Calculated properties

N in an interstitial position (N_i) in alpha-quartz silicon dioxide (P3221) (charge -2, spin 1/2, about C1 symmetry, nucleus: Si with 4 O at 1.58 to 1.63 Å, 4.13 Å from the atom with the most spin) was studied in DD-PBE0 on HSE06 geometries (remark: this charge is never the stable one), where its net spin on the atom (in its Voronoi cell) equals 0.000 electrons. Within B2GP-PLYP-D3(BJ)//ωB97X-D3(BJ), the gas-phase dissociative electron attachment e⁻ + TaEtCl3 → TaEtCl2 + Cl⁻ (remark: not checked against measurements; a ground state's spin is unsure) is found to have a thermochemical threshold energy at 0 K of 1.23 eV. The reaction Si-O + HBr → Si-Br + H-O of one molecule with one Si-O bond in P-doped silica glass (PSG, atomic P/Si = 1/8, Si32P4O74 supercell) (single typical site: bond length 1.61 Å, Si under attack with 4 O neighbors, departing O with 2 Si neighbors and a bond angle of 158°) was studied in rev-vdW-DF2 on r2SCAN+rVV10 geometries (remark: not checked against measurements; the glass is a bond-switching model), where its energy of the molecule beside the bond before it reacts (relative to the free gas and the empty glass) equals -0.09 eV. gaseous SnClI (name: chloroiodotin) was studied in ωB97M-V without VV10//ωB97X-D3(BJ), where its dipole moment equals 2.81 D. Within LDA, TiO2 in the rutile structure with Ti partially replaced by Be and Ta (1 and 2, respectively, in 8 formula units) (most stable configuration found, cell and ions fully relaxed, Cm symmetry, ideal rutile axes (a ≤ b)) (remark: not checked against measurements; the rutile cell is partly reconstructed; the cell is polar, so this may be a frozen ferroelectric's response; undoped rutile TiO2 comes out much too soft; includes local shifts around the defects) is found to have an ionic polarization from formal charges of 22.1 μC/cm². Within r2SCAN+rVV10, the reaction Ru(chd)(CO)3 → C9H7O3Ru* + H* (by C-H scission; Ru(chd)(CO)3 = tricarbonyl(1,3-cyclohexadiene)ruthenium) at a full inhibitor layer of 3-hexyne (bound by hexyne → C6H9* + ½ H2; 3.2 per nm²), less one molecule per cell, on clean (0001) facet of Ru (1.57 nm² surface unit cell) is found to have a reacting C-H distance at the transition state of 1.76 Å, a reacting H-Ru distance at the transition state of 2.26 Å and a reacting C-Ru distance at the transition state of 2.82 Å. A surface Si atom (bonded to 2 Si and 4 Ti, and to C of the adsorbate; level with the adsorbate-free surface's top heavy atom) beside reacted hexafluorobutadiene (split into C4F3 (on Si and Ti) and 3 × F (on Ti)) on clean (001)-oriented C54 TiSi2 surface (coverage 0.64 × 10¹⁴ cm⁻²) was studied in r2SCAN ΔSCF on r2SCAN+rVV10 geometries (remark: its lab check passed, but had no case like this; the thin slab distorts; the surface is metastable, as it has a lower form; other products may be lower), where its core-level Si 2p3/2 binding energy (from the Fermi level, calibrated to one measured line) equals 99.44 eV, its core-level Si 2p3/2 binding-energy shift (relative to the substrate's own line) equals 0.47 eV, its initial-state part of the Si 2p3/2 shift (relative to the substrate's own line) equals 0.45 eV and its final-state (screening) part of the Si 2p3/2 shift (relative to the substrate's own line) equals 0.02 eV. SiH3(NMe2) adsorbed on Ge(100)-(2×1), with one Cl on each dimer atom (0.78 intact molecules per nm²) was studied in ωB97M-V//r2SCAN+rVV10 (remark: not checked against measurements; at best metastable, as a reacted form is lower in r2SCAN+rVV10), where its adsorption energy (negative if bound) equals -0.32 eV. An In atom (with a share of the trapped electrons; neighbours O at 2.10, 2.12, 2.18 and 2.34 Å; nearest metal In at 2.93 Å; 1.58 Å from the defect) at an O vacancy holding one H (charge -1; as H on metal; the missing O was bonded to 2 In, 1 Ga and 1 Zn; nearest metals In at 1.6 Å, In at 2.0 Å, Zn at 2.2 Å, Ga at 3.3 Å and Ga at 3.4 Å) in amorphous InGaZnO4 was studied in r2SCAN ΔSCF (remark: not checked against measurements; a learned potential made the glass; metals trap two of the electrons, and in HSE06 such forms are almost never as stable as charge +1; without the cell's charged background, about 0.2 eV higher per unit of positive charge), where its core-level In 3d binding-energy shift (relative to its element's mean in the defect-free film) equals -0.45 eV. Within PBE0-D3(BJ), the gas-phase reaction Ti(NMe2)4(py) → Ti(NMe2)4 + pyridine (py: pyridine) (remark: not checked against measurements) is found to have a bond dissociation enthalpy at 298 K of 26.4 kJ/mol and a reaction entropy at 298 K and 1 bar of 186 J/(mol K). the gas-phase dissociative electron attachment e⁻ + TiCl3(OCH2CF3) → TiCl2(OCH2CF3) + Cl⁻ was studied in B2GP-PLYP-D3(BJ)//ωB97X-D3(BJ) (remark: not checked against measurements), where its thermochemical threshold energy at 0 K equals 0.57 eV. Within r2SCAN, GaAs (F-43m) (in biaxial tension in (100), equal strains in the plane, free along its normal) is found to have a strain energy (at 0.8% biaxial strain) of 1.1 meV/atom, a strain energy (at 2% biaxial strain) of 6.7 meV/atom, a strain energy (at 4% biaxial strain) of 25.6 meV/atom, a strain energy (at 6% biaxial strain) of 55.0 meV/atom, a strain energy (at 8% biaxial strain) of 93.2 meV/atom and a strain energy (at 10% biaxial strain) of 138.7 meV/atom.